Computed values

When S₂Se₂TaW (#187) is calculated with PBE+D3(BJ), the electronic DOS in a window of about ±0.2 eV centered on the Fermi energy is 0.438 states/eV per atom.
We ran vdW-DF-cx on a sheet of Fe2SbCl and found that its electronic DOS in a window of about ±0.2 eV centered on the Fermi energy is 0.411 states/eV per atom, its spin polarization near the Fermi level is 36.03 % and its maximum local spin moment is 2.397 μB.